LAK on r2SCAN geometries predicts that an O atom (bonded to 1 In and 3 Zn; 3.48 Å from the defect) at interstitial H (charge +1; as a hydroxyl; nearest metals Zn at 2.5 Å, In at 2.6 Å, Zn at 2.6 Å, Zn at 2.6 Å and In at 3.0 Å) in non-crystalline In-Zn oxide of metal composition In:Zn = 1:2 (remark: such values missed their lab check; a learned potential made the glass; includes a lasting rearrangement of the glass) has a quadrupole coupling C_Q of ¹⁷O of 2.73 MHz.
LAK on r2SCAN geometries gives an O atom (bonded to 3 Ga; 3.15 Å from the defect) at an O vacancy holding two H (charge +2; as one H on metal and a hydroxyl; the missing O was bonded to 3 Ga; nearest metals Ga at 2.0 Å, Ga at 2.1 Å, Ga at 2.3 Å, Ga at 2.8 Å and Ga at 3.1 Å) in non-crystalline In-Ga oxide of metal composition In:Ga = 1:2 (remark: such values missed their lab check; a learned potential made the glass) a quadrupole coupling C_Q of ¹⁷O of 4.97 MHz.
LAK on r2SCAN geometries predicts that an O atom (bonded to 2 In and 2 Zn; 2.90 Å from the defect) at interstitial H (charge -1; as H on metal; nearest metals Zn at 1.7 Å, In at 2.1 Å, In at 3.0 Å, Zn at 3.3 Å and In at 3.9 Å) in amorphous In-Zn oxide (In:Zn = 2:1) (remark: such values missed their lab check; a learned potential made the glass; usually not the lowest form at this charge) has a quadrupole coupling C_Q of ¹⁷O of 1.22 MHz.
HSE06 on r2SCAN geometries gives an O atom (neighbours Zn at 1.85 Å (which has 4 O), Zn at 1.97 Å (4 O), In at 2.19 Å (5 O), Zn at 2.28 Å (5 O); 2.81 Å from the defect) at an O vacancy with one H 2.2 Å away (charge -1; as H on metal; the missing O was bonded to 1 In and 2 Ga; the metals nearest to the vacant site are Ga at 1.0 Å, Ga at 1.8 Å, In at 2.7 Å, In at 3.0 Å and Zn at 3.4 Å) in amorphous 2:1:1 indium-gallium-zinc oxide (remark: such values missed their lab check; a learned potential made the glass; metals trap two of the electrons, and in HSE06 such forms are almost never as stable as charge +1) a quadrupole coupling C_Q of ¹⁷O of -2.59 MHz and a field-gradient asymmetry η of 0.40.
HSE06 on r2SCAN geometries predicts that an O atom (bonded to 2 In and 1 Ga at 1.82 to 2.09 Å) in non-crystalline In-Ga oxide of metal composition In:Ga = 1:1 (pristine structure from quench run 8) (remark: such values missed their lab check; a learned potential made the glass) has a quadrupole coupling C_Q of ¹⁷O of 5.06 MHz.
r2SCAN predicts that an O atom (bonded to 3 In; to 3 In and 1 Ga without the defect; 3.95 Å from the defect) at an O vacancy (charge +2; the missing O was bonded to 3 In and 1 Ga; nearest metals In at 2.1 Å, In at 2.2 Å, In at 2.6 Å, Ga at 2.6 Å and In at 3.6 Å) in amorphous In-Ga oxide (In:Ga = 3:1) (remark: such values missed their lab check; a learned potential made the glass) has a quadrupole coupling C_Q of ¹⁷O of 3.89 MHz and a field-gradient asymmetry η of 0.56.
LAK on r2SCAN geometries predicts that an O atom (bonded to 3 Ga; 3.23 Å from the defect) at interstitial H (charge +1; as a hydroxyl; nearest metals Ga at 2.3 Å, Ga at 2.6 Å, In at 2.7 Å, Zn at 3.0 Å and Ga at 3.2 Å) in amorphous 1:4:1 indium-gallium-zinc oxide (remark: such values missed their lab check; a learned potential made the glass) has a quadrupole coupling C_Q of ¹⁷O of 6.81 MHz.
LAK on r2SCAN geometries gives an O atom (bonded to 3 In and 1 Zn; to 3 In and 2 Zn without the defect; 3.38 Å from the defect) at interstitial H (charge -1; as a hydroxyl; nearest metals Zn at 2.5 Å, In at 2.5 Å, In at 2.7 Å, In at 2.8 Å and In at 3.0 Å) in amorphous 4:1:1 indium-gallium-zinc oxide (remark: such values missed their lab check; a learned potential made the glass; metals trap two of the electrons, and in HSE06 such forms are almost never as stable as charge +1; includes a lasting rearrangement of the glass) a quadrupole coupling C_Q of ¹⁷O of 1.75 MHz.